{"compound": "NNb2", "space_group": "P-31m", "system": "silicon at an interstitial site (Si_i)", "method": "RPBE on r²SCAN geometries", "remark": "not checked against measurements; a lower, disordered structure isn't counted; it pushes an atom of N off its site", "Si defect formation energy (reference: elemental bulk Si) [eV]": 3.20}
{"compound": "gaseous Ru(CO)2(PF3)", "system": "name: dicarbonyl(trifluorophosphine)ruthenium", "method": "ωB97M-V//ωB97X-D3(BJ)", "E(triplet) − E(singlet) [eV]": 0.29}
{"compound": "gas-phase dissociation As(iPr)Cl2 → As(iPr)Cl + Cl", "method": "r²SCAN-D4//ωB97X-D3(BJ)", "remark": "not checked against measurements", "BDE(0 K) [eV]": 3.34}
{"compound": "the reaction SiH2F* → SiHF* + H* on Si-terminated tetragonal WSi2(112)", "method": "optB88-vdW//rev-vdW-DF2", "remark": "the same calculation in rev-vdW-DF2 missed its lab check", "barrier height from the adsorbed reactant to the transition state [eV]": 0.58}
{"compound": "3-atom gold cluster on the bare (001) face of β-Mo2N", "system": "putative global minimum, unreacted with the surface", "method": "PBEsol", "remark": "the same calculation in r2SCAN+rVV10 missed its lab check; the flat form isn't level", "energy per atom to break the cluster up completely into isolated adatoms on the surface [eV]": -0.20, "adatom detachment energy (one atom, final state an isolated adatom) [eV]": 1.20, "ΔE per atom relative to bulk metal [eV]": -0.04, "cluster binding energy per atom with respect to atoms in vacuum (> 0 if bound) [eV]": 3.77}
{"compound": "otherwise hydrogen-terminated 4H-SiC(0001) surface with steps one bilayer high", "system": "reaction SiCl3CH3(g) → SiCl2CH3* + Cl* (dissociative adsorption; SiCl2CH3 goes to the C atom and Cl to the Si atom) at an atom of a step's edge and the lower terrace's nearest (bare C and bare Si), lateral cell area of 2.62 nm²", "method": "rev-vdW-DF2//r²SCAN+rVV10", "remark": "r2SCAN+rVV10 missed its lab check on barriers", "forward reaction barrier from the adsorbed state [eV]": 0.09, "transition state energy with respect to the isolated reactants [eV]": -0.50, "energy barrier of the reverse step [eV]": 1.79, "energetic span δE, max(Ej − Ei) with state j after state i [eV]": 0.09}
{"compound": "gaseous ReH4", "system": "name: rhenium tetrahydride", "method": "ωB97M-V//ωB97X-D3(BJ)", "ground-state spin multiplicity (2S + 1)": 2}
{"compound": "(CH3)3CN adlayer/ε-TaN(10-11) (N-terminated)", "system": "lateral cell area: 1.12 nm²", "method": "rev-vdW-DF2", "remark": "a forced packing, past saturation", "work function at a coverage of 4.5 per nm² [eV]": 3.40, "q_Bader per adsorbate (average, 4.5 nm⁻²) [e]": -0.82}
{"compound": "HF adsorbed on fluorinated rutile TiO2(110), with 5.2 terminal F and 5.2 bridging F per nm²", "system": "coverage 0.87 per nm², intact", "method": "r²SCAN+rVV10", "remark": "the surface is metastable, as it has a lower form", "Bader charge on the adsorbate (net, positive for electron loss) [e]": -0.01, "ΔE_vac on adsorption [eV]": 0.19}
{"compound": "zincblende BP", "system": "cobalt-on-boron substitution (CoB), defect charge +1, spin magnetic moment 1 μB", "method": "PBEsol", "remark": "rough, as its spin state depends on the k-points", "on-site force constant of Co along the softest direction [eV/Å²]": 18.4, "middle eigenvalue of the on-site force-constant matrix of Co [eV/Å²]": 18.4, "largest eigenvalue of the on-site force-constant matrix of Co [eV/Å²]": 23.7}
{"compound": "β-Si3N4(0001) with 6.0 NH2 and 6.0 NH per nm²", "system": "band of the symmetric C-H stretch of CH3 bonded to N (mixed with the C-H stretch of CH3 bonded to N; 2 modes per cell) at the reacting site after the step N-H* + HfCp(NMe2)3 → N-Hf(C5H5)(NMe2)2* + HNMe2, 1.5 nm² cell", "method": "r²SCAN+rVV10", "remark": "such values missed their lab check in r2SCAN+rVV10; the product may have lower forms", "lowest harmonic normal-mode frequency within the band [cm-1]": 2914, "harmonic wave number of the uppermost mode in the band [cm-1]": 2925, "harmonic IR band position for out-of-plane polarization [cm-1]": 2925, "harmonic wavenumber for an electric field parallel to the surface [cm-1]": 2917}
{"compound": "interstitial O in a non-crystalline In-Ga-Zn mixed oxide (In:Ga:Zn = 2:3:1 by moles of metal)", "system": "Fermi energy at EC, chemical potential set by ½O2", "method": "DD-PBE0", "remark": "a learned potential made the glass; not checked against measurements, and a related check on crystals missed", "std. dev. of formation energy over sites, q = 0 [eV]": 0.23, "std. dev. of formation energy over sites, q = -2 [eV]": 0.36}
{"compound": "MoSi2", "space_group": "I4/mmm", "system": "aluminum diffusion by exchange with a vacancy, replacing silicon, with a silicon-site vacancy as its partner", "method": "r2SCAN", "remark": "not checked against measurements; may not be converged with the cell's size", "Eb(solute–vacancy), with Eb > 0 for attraction [eV]": -0.22}
{"compound": "a-Al2O3 with an OH site density of 7.2 sites/nm²", "system": "reaction [C6H6N]* + Mo(cht)(CO)3 → [C6H6N]Mo(cht)(CO)2* + CO (Mo(cht)(CO)3 = tricarbonyl(cycloheptatriene)molybdenum) at a full inhibitor layer of aniline (bound by aniline + OH* → C6H6N* + H2O; 4.5 per nm²), less one molecule per cell,, slab cell with a surface area of 1.11 nm²", "method": "r²SCAN+rVV10", "remark": "not checked against measurements; one patch of a glass that a learned potential made; the slab has a lower form", "ΔE_rxn (separated reactants → separated products) [eV]": 1.08}
{"compound": "oxygen interstitial near the heterointerface of an amorphous HfO2 film on amorphous InGaZn4O7", "system": "depth 7.1 Å in a-InGaZn4O7 from interface 1, coordination: 1 In + 1 O + 1 Zn (q = 0), 1 Ga + 1 In + 1 Zn (q = -2)", "method": "HSE06", "remark": "one site in one model; the defect moves or rebonds away from this site", "total spin moment in charge state -2 [μ_B]": 0.00, "shortest bond distance from the O atom, to a neighbouring Zn, charge state -2 [Å]": 1.906, "IAO atomic charge of O for the defect in charge state -2 [e]": -0.99}
{"compound": "lutetium–tungsten neutral-atom pair in isolation", "system": "lowest state identified, spin-unrestricted SCF", "method": "scalar-relativistic r²SCAN", "remark": "spin-contaminated, so the true ground state's may differ", "excess of α over β electrons at an interatomic distance of 2.2 Å": 3}
{"compound": "free-standing 2H-WS2 monolayer with an Cr interstitial inside the layer", "method": "r²SCAN+rVV10", "remark": "the same atoms are lower as another defect; such values missed their lab check", "(+/0) thermodynamic transition level above the valence band edge [eV]": 0.17, "(+/0) thermodynamic transition level below the conduction band edge [eV]": 1.80, "(+1/0) charge transition level relative to the vacuum level [eV]": -5.78, "(0/-) thermodynamic transition level above the valence band edge [eV]": 1.74, "(0/-) thermodynamic transition level below the conduction band edge [eV]": 0.23, "(0/-1) charge transition level relative to the vacuum level [eV]": -4.21}
{"compound": "clean Ir(111)", "system": "C atom (in CH3; bonded to 3 H, and to Ir of the surface) of the adsorbed product of the step GaMe3 → GaMe2* + Me*, at a coverage of 0.98/nm²", "method": "r²SCAN on r²SCAN+rVV10 geometries", "remark": "the product may have lower forms", "ground-state partial charge on C from Bader analysis [e]": -0.13, "Bader charge on C in the core-hole state, including the charge of the hole [e]": -1.11, "Bader electron gain ΔN of the adsorbate in response to core ionization (overestimates the transferred charge)": 0.74}
{"compound": "alpha-AlF3", "space_group": "R-3c", "system": "interstitial Ni", "method": "DD-RSH-CAM", "remark": "a lower state may be missing; less sure for a partly filled d or f shell; the host's gap may be too wide; this method missed its lab check", "(2+/+) thermodynamic transition level above the valence band edge [eV]": 9.14, "(2+/+) thermodynamic transition level below the conduction band edge [eV]": 6.38, "(+/-) thermodynamic transition level above the valence band edge [eV]": 12.83, "(+/-) thermodynamic transition level below the conduction band edge [eV]": 2.68, "(-/2-) thermodynamic transition level above the valence band edge [eV]": 14.62, "(-/2-) thermodynamic transition level below the conduction band edge [eV]": 0.90}
{"compound": "tetragonal (P42/nmc) ZrO2 co-doped with Y on 3.12% and Sc on 3.12% of the cation sites, with compensating vacancies on 1.56% of the O sites", "system": "zero pressure, one Zr30YScO63 SQS", "method": "HSE06 on r²SCAN+rVV10 geometries", "remark": "the same calculation in r2SCAN+rVV10 missed its lab check", "energy relative to the polar orthorhombic Pca2_1 phase [meV per formula unit]": 8.2}
{"compound": "amorphous phase of InGaZnO4 (270 K/ps quench)", "system": "O atom (of a hydroxyl; neighbours Ga at 2.02 Å (which has 5 O), Zn at 2.07 Å (5 O), In at 2.23 Å (5 O); H at 0.974 Å; 0.97 Å from the defect) at interstitial H (charge +1; as a hydroxyl; nearest metals Zn at 2.6 Å, Ga at 2.7 Å, In at 2.7 Å, Zn at 2.7 Å and Zn at 2.8 Å)", "method": "r²SCAN with a full core hole", "remark": "such values missed their lab check; a learned potential made the glass", "shift in the O K-edge absorption threshold with respect to the same atom without the defect [eV]": 1.91, "change in oxygen K-edge X-ray absorption centroid energy from that of the same atom without the defect [eV]": 1.26}
{"compound": "vacancy-compensated Sr-doped Pca2₁ Hf0.5Zr0.5O2, Sr on 6.25% of cation sites and vacancies on 3.12% of O sites", "system": "(001)-oriented film, ε = -2% (biaxial), one Hf15Zr15Sr2O62 special quasirandom structure, monodomain, x1 along the long cell axis, x3 along P referenced to fluorite", "method": "LDA", "remark": "not checked against measurements; functionals disagree widely", "piezoelectric tensor element e33 [C m⁻²]": -1.29}
{"compound": "aqueous cleavage of the Si-Si bond of Si(NH2)3-SiH3 (a cluster model of silicon-rich nitride) by HF", "system": "associative pathway, 3 additional explicit waters, etchant concentration 1 mol/L", "method": "ωB97M-V/SMD//B3LYP-D4", "remark": "this method missed its lab check", "relative free energy ΔG of the adduct INT3 at 25 °C with the separated reactants as reference [kJ mol⁻¹]": -56.8, "ΔG (separated reactants → TS4, Si–F bond forms, T = 25 °C) [kJ mol⁻¹]": -15.7, "free energy of the adduct INT4 relative to the isolated reactants at 25 °C [kJ mol⁻¹]": -52.8, "Gibbs energy of the fifth transition state relative to the separated reactants (Si-Si breaks, 25 °C) [kJ/mol]": -15.9, "Gibbs energy of the fifth intermediate relative to the separated reactants (with the bond broken and a new group on the center, 25 °C) [kJ/mol]": -63.1, "Gibbs energy of the sixth transition state relative to the separated reactants (H transfer, 25 °C) [kJ/mol]": -54.0}
{"compound": "Ru", "space_group": "P63/mmc", "system": "foreign Cu atom on the (0001) crystal face, A step (close-packed, square microfacet) of the unreconstructed stepped (01-19) surface, 10.5 Å mean terrace width, A/B steps alternating, 1 Cu every 8.1 Å along the step", "method": "PBEsol", "remark": "not checked against measurements", "E_terrace − E_step (total energies at the most stable site of each kind, positive if the step is preferred) [eV]": 0.41, "step energy change Δβ per unit length (Cu moved from terrace to step) [meV/Å]": -51, "dilute-limit Boltzmann estimate of log10(best step site occupancy/best terrace site occupancy) at 25 °C": 7.0, "dilute-limit Boltzmann estimate of log10(best step site occupancy/best terrace site occupancy) at 200 °C": 4.4, "dilute-limit Boltzmann estimate of log10(best step site occupancy/best terrace site occupancy) at 400 °C": 3.1}